MoO2F in P4/mmm, #123 by r2SCAN meta-GGA → volume 14.4 Å³ per atom